Computed values

At the DFT-r2SCAN level, Pd8TeSe in C2, No. 5 (under biaxial strain of -1% in the (001) plane) shows a d_max from Se to its first coordination shell of 2.720 angstrom and a lattice strain Δd/d0 of the (001) planes of 1.853 %. At the HSE06+D3 level, selenium monosulfide (SeS) in P1, No. 1 (at a pressure of 1.5 GPa) shows a d_max from Se to its first coordination shell of 2.355 angstrom and a change in cell volume of -13.76 %. According to DFT-r2SCAN, Zr3TiSe4 in Fdd2, No. 43 has a d_max from Se to its first coordination shell of 2.772 angstrom. According to HSE06+D3, C2HgN2Se2 in P21/c (-2% uniaxial strain along [010]) has a d_max from Se to its first coordination shell of 1.820 angstrom and an avg. transverse strain εT of 0.518 %. At the r2SCAN+D3(BJ) level, Zr3S3Se2Te in Cm, No. 8 (under biaxial strain of -3% in the (001) plane) shows a d_max from Se to its first coordination shell of 2.693 angstrom and a lattice strain Δd/d0 of the (001) planes of 1.610 %. According to DFT-HSE06, Sr5N2Se2 in C2/m, No. 12 (under biaxial strain of +1.5% in the (001) plane) has a d_max from Se to its first coordination shell of 3.253 angstrom and a lattice strain Δd/d0 of the (001) planes of -1.029 %. According to HSE06+D3, In2Ga4Te5Se in Cm, No. 8 (under biaxial strain of -1.5% in the (010) plane) has a d_max from Se to its first coordination shell of 2.657 angstrom and a lattice strain Δd/d0 of the (010) planes of 0.644 %. At the DFT-r2SCAN level, SnGe4Se5 in Immm, No. 71 (ε_[001] = +2%, uniaxial) shows a d_max from Se to its first coordination shell of 2.987 angstrom. According to rev-vdW-DF2, selenium (Se) in C222_1, No. 20 (ε_[010] = -1%, uniaxial) has a d_max from Se to its first coordination shell of 2.517 angstrom and an avg. transverse strain εT of 0.531 %. At the DFT-HSE06 level, Ge2SeTe in Cm, No. 8 (under biaxial strain of +3% in the (001) plane) shows a d_max from Se to its first coordination shell of 3.312 angstrom and a lattice strain Δd/d0 of the (001) planes of -2.308 %. At the DFT-HSE06 level, BaCa4Te3Se2 in Cm, No. 8 (under biaxial strain of -1.2% in the (010) plane) shows a d_max from Se to its first coordination shell of 3.209 angstrom and a lattice strain Δd/d0 of the (010) planes of 0.827 %. At the DFT-r2SCAN level, Ga2TeSe2 in P1, No. 1 (under biaxial strain of +2.4% in the (001) plane) shows a d_max from Se to its first coordination shell of 2.506 angstrom and a lattice strain Δd/d0 of the (001) planes of -0.680 %. At the DFT-r2SCAN level, HfTi3Se8 in C2/m (+1.5% biaxial strain in the (001) plane) shows a d_max from Se to its first coordination shell of 2.691 angstrom and a lattice strain Δd/d0 of the (001) planes of -1.034 %. At the r2SCAN+D3(BJ) level, C6H3F5O3Se in P-1 (at 1.5 GPa) shows a d_max from Se to its first coordination shell of 1.956 angstrom and a change in cell volume of -7.455 %. According to DFT-r2SCAN, Y4GeBiSe2 in Imma (at 0.5 GPa) has a d_max from Se to its first coordination shell of 3.068 angstrom and a change in cell volume of -0.728 %. At the r2SCAN+rVV10 level, Ge3Se2S in Amm2, No. 38 (under biaxial strain of -1.6% in the (001) plane) shows a d_max from Se to its first coordination shell of 2.741 angstrom and a lattice strain Δd/d0 of the (001) planes of 1.018 %. At the DFT-PBEsol level, CaAg2PbSSe3 in P1, No. 1 (at a pressure of 2 GPa) shows a d_max from Se to its first coordination shell of 3.219 angstrom and a change in cell volume of -4.797 %. According to DFT-r2SCAN, In2TeSe in Fmmm, No. 69 (under biaxial strain of -2.25% in the (010) plane) has a d_max from Se to its first coordination shell of 2.618 angstrom and a lattice strain Δd/d0 of the (010) planes of 1.765 %. According to DFT-HSE06, Mg2ZnHgSe4 in Cm (-2% uniaxial strain along [100]) has a d_max from Se to its first coordination shell of 2.659 angstrom and an avg. transverse strain εT of 0.604 %. At the DFT-HSE06 level, CuCoSnSe4 in Imma shows a d_max from Se to its first coordination shell of 2.662 angstrom. According to r2SCAN+D3(BJ), GaAlSe3 in Cmc2_1, No. 36 (ε_[001] = +1%, uniaxial) has a d_max from Se to its first coordination shell of 2.722 angstrom and an avg. transverse strain εT of -0.145 %. According to HSE06+D3, TiSeS4 in P2/m, No. 10 (under biaxial strain of -2.4% in the (100) plane) has a d_max from Se to its first coordination shell of 2.436 angstrom and a lattice strain Δd/d0 of the (100) planes of 1.232 %. According to DFT-r2SCAN, Sc4PSeS2 in P2/m (-1% biaxial strain in the (100) plane) has a d_max from Se to its first coordination shell of 2.730 angstrom and a lattice strain Δd/d0 of the (100) planes of 0.886 %. At the DFT-r2SCAN level, La8Pt2Se2TeS3 in C2/m, No. 12 (under biaxial strain of -0.75% in the (100) plane) shows a d_max from Se to its first coordination shell of 3.102 angstrom and a lattice strain Δd/d0 of the (100) planes of 0.407 %.